Y2HfN3 (space group I4/mmm), Ta substituting for Y, 1 in 10 by DFT (PBEsol) -> substitution energy 1.4 eV
NbS3Se5W3 (space group P3m1, #156), S-site Cl (site 1 of 3), 1 of 9 replaced by optB88-vdW (remark: doubtful: it includes the strain energy of another functional's geometry) -> substitution energy 1.0 eV
Ge3Si7C2 (space group P3m1), Sb substituting for Ge (next to 1 Ge and 3 Si), 1 in 12 by PET-OMAD-S (machine-learned potential) -> substitution energy 0.9 eV
GeRh2SiSr (space group Cmme, #67), Si-site Al, 1 of 6 replaced by rev-vdW-DF2 (remark: doubtful: it includes the strain energy of another functional's geometry) -> substitution energy 0.2 eV
BeCdS4Zn2 (space group Cm, #8), S-site Cl (site 1 of 8), 1 of 16 replaced by MACE-MPA-0 (machine-learned potential) -> substitution energy 0.0 eV
Cu3GaSr4 (space group Pmm2, #25), Cu-site Pt (site 2 of 3), 1 of 12 replaced by MS-PBEl (remark: doubtful: it includes the strain energy of another functional's geometry) -> substitution energy -1.8 eV
lanthanum titanium trioxide (space group R-3c, #167), O-site N, 1 of 18 replaced by SevenNet-l3i5 (machine-learned potential) -> substitution energy 2.2 eV
thortveitite-type scandium pyrosilicate, Sc-site Ta, 1 of 6 replaced by r2SCAN meta-GGA -> substitution energy 5.5 eV
C2SiTi (space group Pmc21, #26), Ti-site Sc, 1 of 8 replaced by MACE-MPA-0 (machine-learned potential) -> substitution energy 0.0 eV
beta-moly disilicide (space group P6222, #180), Mo-site Hf, 1 of 9 replaced by BEEF-vdW -> substitution energy 0.3 eV
AlMoN2Ta2 (space group P4/nmm, #129), Al-site Ga, 1 of 8 replaced by MS-PBEl (remark: doubtful: it includes the strain energy of another functional's geometry) -> substitution energy 0.3 eV
Hg2S5SeZn4 (space group P3m1, #156), Hg-site Ga (site 1 of 2), 1 of 6 replaced by r2SCAN meta-GGA (remark: doubtful) -> substitution energy -0.4 eV
AlCo4La (space group P-6m2, #187), Al-site Zn, 1 of 6 replaced by HSE06 hybrid DFT (remark: doubtful: the run may have ended in a false, metastable or unconverged electronic or spin state) -> substitution energy -2.6 eV
Pd2Pt5Y (space group Pbam, #55), Pd-site Au, 1 of 8 replaced by mBEEF (remark: doubtful: it includes the strain energy of another functional's geometry) -> substitution energy 0.2 eV
wolframite-type indium orthovanadate (space group P2/c, #13), O-site H (4-fold site), 1 of 32 replaced by r2SCAN meta-GGA -> substitution energy 3.0 eV
Bi2Se3O10 (space group C2/c), As substituting for O (site 4 of 5), 1 in 20 by r2SCAN meta-GGA -> substitution energy 4.0 eV